DFT results

[DFT-HSE06] MgYNiCu (space group No. 216), (110) face, 11.4 Å thick layer: work function φ = 3.15 eV
[r2SCAN+rVV10] Rh4Co (space group I4/m), (110) surface, 12.5 Å film: work function φ = 4.60 eV
[DFT-PBEsol] FeCo₅Al₄, (110)-cut slab, film thickness ~8 Å: work function φ = 4.96 eV
[PET-OMat-S (machine-learned potential)] FePdSb₄ (space group No. 14): formation energy = -0.11 eV per atom
[DFT-r2SCAN] BaSrCl4 (space group R-3m) (remark: doubtful): effective mass of electrons = 0.91 m0
[optB88-vdW] Cr3Si-type Mo₃Al: average DOS within approximately ±0.4 eV of the Fermi level = 0.445 states/eV per atom
[PET-MAD-S 1.6 (machine-learned potential)] WTiSiGe₃ (space group No. 5), (100) face, 8.4 Å thick layer: specific surface energy = 1.48 J/m²
[DFT (LDA)] HgTe (space group F-43m), Ni substituting for Hg, 1 in 16 (remark: doubtful: it includes the strain energy of another functional's geometry): substitution energy E_sub = 1.01 eV
[MACE-MPA-0 (machine-learned potential)] Cs₃IrO₄ (space group No. 139), sulfur-on-oxygen substitution (S_O), substitution level 1/16: substitution energy E_sub = 1.66 eV
[DD-RSH-CAM] Zn₂SnSiAs₄ (space group No. 82), germanium-on-silicon substitution (Ge_Si), substitution level 1/4: calculated widest gap in the density of states around E_F = 1.148 eV, calculated energy gap between occupied and unoccupied states = 1.148 eV
[DFT-PBEsol] InGaAl₈N₁₀ (space group No. 83): formation energy = -1.05 eV per atom
[DFT-PBEsol] Co₂NiCu (space group No. 160) (remark: without LO-TO splitting): top zone-centre optical mode = 307 1/cm